DFT results

formula; symmetry; method; static birefringence Δn (IPA); long-wavelength refractive index (IPA); experiment
Nb2O2Cl3F; C2, no. 5; r²SCAN+rVV10 with independent particles and HSE06's gap, at long wavelengths; 0.449; 2.20; -
Hg3Nb2O2F8; Cm, no. 8; r²SCAN+rVV10 with independent particles and HSE06's gap, at long wavelengths; 1.013; 2.19; -
Ba3GeS5; Pnma, no. 62; r²SCAN+rVV10 with independent particles and HSE06's gap, at long wavelengths; 0.036; 2.23; -
barium mercury oxide (BaHgO2); P6322, no. 182; r²SCAN with independent particles and HSE06's gap, at long wavelengths; 0.176; 2.00; -
strontium mercury titanium oxide (SrHgTi2O6); P42/nmc, no. 137; r²SCAN with independent particles and HSE06's gap, at long wavelengths; 0.053; 2.42; -
K2S; Fm-3m; r²SCAN+rVV10 with independent particles and HSE06's gap, at long wavelengths; 0.000; 1.75; -
beta-antimony(III,V) oxide; C2/c, no. 15; r²SCAN with independent particles and HSE06's gap, at long wavelengths; 0.122; 2.14; SbO2 (cervantite, Pna21): refractive index 2 (at 589 nm, single value listed)
strontium zinc zirconium nitride (SrZn3ZrN4); P42/m, no. 84; r²SCAN with independent particles and HSE06's gap, at long wavelengths; 0.060; 2.49; -